DFT (r2SCAN) run on B2 La3 N4 (Immm, No. 71) finished: R(450 nm) = 23 %, R(550 nm) = 22 %, R(633 nm) = 20 %, R(650 nm) = 20 %
DFT (r2SCAN) run on Sr2GaNbO6 (strontium gallium niobium oxide) (C2/m, No. 12) finished: mean Bader charge on strontium atoms = 1.63 e, mean Bader charge on gallium atoms = 2.03 e, mean Bader charge on niobium atoms = 2.84 e, mean Bader charge on oxygen atoms = -1.36 e